DFT results

Task: estimate the HSE06 on r²SCAN geometries result for an H atom (neighbours Zn at 1.67 Å (which has 3 O), Zn at 1.68 Å (3 O); nearest O at 2.61 and 2.72 Å) at interstitial H (charge -1; as H on metal; nearest metals Zn at 1.7 Å, Zn at 1.7 Å, In at 2.6 Å, Ga at 3.3 Å and Zn at 3.3 Å) in amorphous InGaZnO4 (remark: such values missed their lab check, which had only other elements; a learned potential made the glass; usually not the lowest form at this charge).
Answer: ²H QCC (C_Q) 0.072 MHz and electric field gradient asymmetry parameter 0.23